First-principles data

Task: estimate the ωB97M-V//r2SCAN+rVV10 result for the reaction C2H4(g) → C2H4* (addition to dangling bonds; one C atom bonds to each site) at two top atoms that face each other across a trough (bare C and bare C) on otherwise H-terminated diamond (110) surface (1.07 nm² cell) (remark: r2SCAN+rVV10 missed its lab check on barriers).
Answer: E<sub>a</sub> (relative to the adsorbed state) 0.48 eV, apparent activation energy (TS relative to the separated reactants) 0.26 eV, reverse reaction barrier 4.40 eV and overall energy barrier (largest rise from any state to a later one) 0.48 eV

Q: What does RPBE//r2SCAN+rVV10 give for the reaction O-H* + Cu(hfac)2 → O-Cu(hfac)* + Hhfac (first ligand exchange) on hydroxylated α-Al<sub>2</sub>O<sub>3</sub>(0001) with 15.3 bridging OH/nm² (1.37 nm² cell) (remark: r2SCAN+rVV10 missed its lab check on barriers; crowded by its periodic images)?
A: The E<sub>a</sub> (relative to the adsorbed state) is 1.25 eV, the apparent activation energy (TS relative to the separated reactants) is 1.94 eV and the ΔE‡_rev (adsorbed products) is 0.25 eV.